First-principles data

r2SCAN+rVV10 on rescaled r2SCAN geometries gives sulfur trapped by the silicon vacancy in zirconium disilicide (Cmcm) (lowest in energy of the symmetry-distinct Si sites) (remark: not checked against measurements; includes the vacancy's move to another kind of site) a log10 of the vacancy-to-host-atom ratio at which half of the sulfur is trapped at 100 °C of -50.8, a log10 of the vacancy-to-host-atom ratio at which half of the sulfur is trapped at 400 °C of -28.2 and a log10 of the vacancy-to-host-atom ratio at which half of the sulfur is trapped at 800 °C of -17.7. RPBE predicts that Cl diffusion along the coincidence interface of Mo(110) with bcc Ta(110) (commensurate 9:8 supercell, rotated 19.5°, with Ta strained 1.1%/1.1%) (remark: the same calculation in r2SCAN missed its lab check; an idealized interface; metastable, as the host can rebuild around the defect; the defect probably lies lower away from the interface; an atom of the conductor has entered the other material) has a relative energy of the Cl interstitial or interstitialcy, referenced to the most stable Cl state there of 3.15 eV. ωB97X-D3(BJ) gives the gas-phase reaction Si(OCH3)3(CH2CH2CH3) + cyclo[NHSiH2NHSiH2] → Si(OCH3)2(CH2CH2CH3)(NHSiH2NHSiH2OCH3) (second reactant: a molecular model of a silazane ring of two Si; surface modeled: silicon nitride) (remark: a structure keeps a stray imaginary mode) a 298 K reaction entropy at 1 bar of -168.6 J/(mol K) and a zero-point energy difference (products minus reactants) of 6.3 kJ mol⁻¹. optB86b-vdW on r2SCAN geometries predicts that V on Ti's site in TiSi2 (Fddd) (rich limits set by the pure elements or spontaneous vacancies, ignoring other compounds) (remark: not checked against measurements) has a V impurity formation energy in the Ti-rich limit, referenced to bulk V of 0.35 eV and a V impurity formation energy in the Si-rich limit, referenced to bulk V of -1.30 eV. r2SCAN meta-GGA predicts that an O atom (bonded to 3 Ga; 2.75 Å from the defect) at an O vacancy (charge +2; the missing O was bonded to 3 Ga; nearest metals Ga at 1.6 Å, Ga at 2.2 Å, Ga at 2.6 Å, Ga at 3.3 Å and Ga at 3.4 Å) in amorphous GaZnO_x (Ga/Zn = 5/1) (remark: not checked against measurements; a learned potential made the glass; includes a lasting rearrangement of the glass; without the cell's charged background, about 0.2 eV higher per unit of positive charge; with the core hole its sign may differ) has an initial-state O 1s core-level shift (CLS) from the mean O binding energy in the defect-free film of -0.01 eV and an initial-state O 1s core-level binding energy shift relative to the same atom in the defect-free structure of 0.36 eV. r2SCAN meta-GGA gives Br at the Σ5 (310)[001] symmetric tilt grain boundary in bcc Mo (one solute atom per 0.78 nm²) (remark: not checked against measurements) a solute segregation energy at the fracture surface, lowest-energy site of both surfaces, relative to a substitutional site in bulk Mo (negative means attraction to the surface) of -6.66 eV. LAK on r2SCAN geometries gives an O atom (bonded to 1 In, 1 Ga and 1 Zn; 3.60 Å from the defect) at an O vacancy (charge 0; the missing O was bonded to 1 In and 2 Ga; nearest metals Ga at 1.7 Å, Ga at 1.8 Å, In at 2.6 Å, In at 3.2 Å and Zn at 3.5 Å) in amorphous In-Ga-Zn oxide (In:Ga:Zn = 2:3:1) (remark: such values missed their lab check; a learned potential made the glass) a C_Q(¹⁷O) of 4.47 MHz. r2SCAN+rVV10 gives a substrate-free Hf0.5Zr0.5O2 film 6 cation layers thick, cut parallel to the (001) plane of the antipolar Pbca crystal (indexed on a 10.0 × 5.2 × 5.1 Å cell, Hf and Zr in alternate planes, bare, doped with 2 N for O and 1 O vacancy per 53 Å² cell, dopants in the second cation layer) (remark: not checked against measurements; includes a lasting rearrangement of the host; includes a move of the O vacancy to the surface) a mean cation CN of N of 4, an average bond length around nitrogen of 2.130 angstrom, a mean N Bader charge of -1.70 e, a d_min(N–N) of 3.57 angstrom, a min. V_O–N spacing of 4.60 angstrom and a mean Δ(bond vector) far from dopants of 0.08 angstrom. r2SCAN meta-GGA predicts that an In atom (with a share of the trapped electrons; neighbours O at 2.10, 2.12, 2.26 and 2.57 Å; nearest metal Ga at 2.72 Å; 1.48 Å from the defect) at an O vacancy with one H 3.3 Å away (charge -1; as H on metal; the missing O was bonded to 2 Ga and 1 Zn; the metals nearest to the vacant site are In at 1.5 Å, Ga at 1.8 Å, Zn at 2.1 Å, In at 3.2 Å and Ga at 3.3 Å) in amorphous In-Ga-Zn oxide (In:Ga:Zn = 1:2:1) (remark: a learned potential made the glass; metals trap two of the electrons, and in HSE06 such forms are almost never as stable as charge +1) has a s-electron gain inside the atomic sphere vs. the same atom with no defect of 0.15. r2SCAN meta-GGA predicts that the magnesium–copper complex (Mg(Hf)–Cu(i)) in monoclinic hafnium(IV) oxide (charge +1, atom: O with 1 Cu at 1.82 Å, 2 Hf at 2.16 to 2.23 Å and 1 Mg at 2.24 Å, 1.8 Å from the defect) has a ground-state partial charge on oxygen from Bader analysis of -1.16 e and a Bader charge difference Δq of O (defective minus pristine crystal) of 0.14 e. HSE06 (relaxed in HSE06) + transition-state theory with r2SCAN prefactors gives interstitial H in non-crystalline In-Sn oxide of metal ratio In:Sn = 9:1 (153-atom cell, configuration 4) (remark: a learned potential made the glass; the activation energy is too high, to judge by measurements on In-Ga-Zn oxides) a diffusion activation energy of the defect (charge state +1, 100–400 °C) of 0.97 eV and a log D0 (base 10, D0 in cm²/s) from the Arrhenius relation D = D0 exp(-Ea/kT), q = +1, 100 to 400 °C of -2.4. HSE06 on r2SCAN geometries gives an In atom (bonded to 5 O; 2.06 Å from the defect) at an O vacancy (charge +2; the missing O was bonded to 1 In and 2 Ga; nearest metals Ga at 2.0 Å, In at 2.1 Å, In at 2.8 Å, Ga at 3.0 Å and Ga at 3.1 Å) in amorphous InGaZnO4 quenched at 270 K/ps (remark: such values missed their lab check, which had only other elements; a learned potential made the glass) a ¹¹⁵In NQCC (C_Q) of 265 MHz.